1. Ge2Sc2Te5 [#164]: SevenNet-l3i5 (machine-learned potential) (remark: doubtful: it includes the strain energy of another functional's geometry) formation energy -0.7 eV per atom